First-principles data

formula & space group & case & theory & remark & result \\
\hline
NaLiY$_2$Se$_4$ & Cm, monoclinic & in the NaLiY$_2$S$_4$ lattice & DFT (r2SCAN) & - & m$_e$* 0.39 m₀ \\
Au$_2$Cu$_2$In$_3$Sn & Pmm2, orthorhombic & - & DFT (PBEsol) & doubtful: it includes the strain energy of another functional's geometry & heat of formation -0.1 eV per atom \\